{"compound": "cubic strontium stannate", "space_group": "Pm-3m, #221", "method": "r²SCAN", "ρ [g/cm3]": 6.30, "formation energy ΔEcp relative to the most competing phases [meV per atom]": 36, "energy of cohesion [eV/atom]": 5.13, "measured": "SrSnO3 (orthorhombic, Pnma): density = 6.56 g/cm³ (powder, X-ray density)"}
{"compound": "Bi4As2Se3", "space_group": "P-3m1", "system": "Sr on Bi's site", "method": "a hydrogen-like model (on r2SCAN+rVV10's band mass)", "remark": "a hydrogen-like estimate", "acceptor level above the VBM [eV]": 0.00, "min(ET − EV, EC − ET) for the deepest defect level [eV]": 0.00}